We ran r²SCAN+rVV10 on the band of the O-H stretch of hydrogen-bonded OH bonded to Si (one mode per cell) at the reacting site after the step Hf-O-H* + Zr(NMe2)4 → Hf-O-Zr(NMe2)3* + HNMe2 (earlier: HfCl4 binds at O-H and loses Cl as HCl, then H2O replaces the grafted group's Cl with OH, releasing HCl (three times)) on Q³ α-cristobalite SiO$_{2}$(101) surface (4.9 SiOH nm⁻²) (1.6 nm² supercell) (remark: the product may have lower forms) and found that its mean length of the stretching bonds is 1.062 Å, its Cartesian force constant between the bond's two atoms (along the bond) is 16.1 eV/Å² and its hydrogen-bond length from H to N is 1.56 Å.
We ran r²SCAN+rVV10 on the band of the Ga-O stretch of O bonded to Ga and W (one mode per cell) at the reacting site after the step O-H* + WF6 → O-WF5* + HF on amorphous InGaZnO$_{4}$ slab bearing 6.9 OH per square nanometer of surface (1.2 nm² supercell) (remark: one small patch, and a learned potential made the glass; the product may have lower forms) and found that its mean length of the stretching bonds is 1.900 Å and its Cartesian force constant between the bond's two atoms (along the bond) is 7.2 eV/Å².
When the band of the Si-Cl stretch of Cl bonded to Si (2 modes per cell) at the reacting site after the step SiH2Cl2(g) → SiH2Cl* + Cl* (at the two atoms of one dimer (bare Si and bare Si)) on otherwise hydrogen-saturated 2×1 silicon (001) surface (2.4 nm² supercell) is calculated with PBEsol (remark: the product may have lower forms), the mean length of the stretching bonds is 2.077 Å.
We ran rev-vdW-DF2 on the band of the Al-N stretch of NH2 bonded to Al (4 modes per cell) at the reacting site after the step N-H* + N-Hf(NH2)3* → (N)2Hf(NH2)2* + NH3 (earlier: HfCl4 binds at N-H and loses Cl as HCl, then NH3 replaces the grafted group's Cl with NH2, releasing HCl (three times)) on NH$_{2}$/H-terminated AlN(10$\bar{1}$0) (one NH$_{2}$ on each surface Al, one H on each surface N) (0.9 nm² supercell) (remark: the product may have lower forms) and found that its mean length of the stretching bonds is 1.836 Å.
We ran r²SCAN+rVV10 on the band of the Si-O stretch of O bonded to two Al and Si (one mode per cell) at the reacting site after the step O-H* + O-SiMe2(NMe2)* → (O)2SiMe2* + HNMe2 (earlier: SiMe2(NMe2)2 binds at O-H and loses NMe2 as HNMe2) on surface-hydroxylated α-Al$_{2}$O$_{3}$(0001) with bridge-bonded OH at an areal density of 15.3 nm⁻² (1.4 nm² supercell) (remark: the product may have lower forms) and found that its mean length of the stretching bonds is 1.648 Å, its Cartesian force constant between the bond's two atoms (along the bond) is 22.4 eV/Å² and its share of the named motion in the band is 59 %.
When the band of the Ir-H stretch of IrH bonded to 9 Ir and Si (one mode per cell) at the reacting site after the step SiH2Cl* → SiH2* + Cl* (earlier: SiH2Cl2 dissociates at its bond to Cl) on pristine Ir(111) (1.0 nm² supercell) is calculated with r²SCAN+rVV10 (remark: one H had left the Si atom beforehand, which the equation doesn't show; the product may have lower forms), the mean length of the stretching bonds is 1.599 Å and the Cartesian force constant between the bond's two atoms (along the bond) is 15.2 eV/Å².
When the band of the Ge-S stretch of SH bonded to Ge (mixed with the Ge-S stretch of S bonded to Ge and Si; 2 modes per cell) at the reacting site after the step S-H* + SiMe3(NMe2) → S-SiMe3* + HNMe2 on Ge(100)-2×1 saturated with one SH and one H per dimer (SH groups aligned on one side of the row) (1.3 nm² supercell) is calculated with rev-vdW-DF2 (remark: the product may have lower forms), the mean length of the stretching bonds is 2.267 Å.
We ran PBEsol on the band of the antisymmetric C-H stretch of CH3 bonded to Si (6 modes per cell) at the reacting site after the step O-H* + SiMe3(NMe2) → O-SiMe3* + HNMe2 on amorphous HfO$_{2}$ slab bearing 6.7 OH per square nanometer of surface (1.2 nm² supercell) (remark: one small patch, and a learned potential made the glass; the product may have lower forms) and found that its mean length of the stretching bonds is 1.105 Å.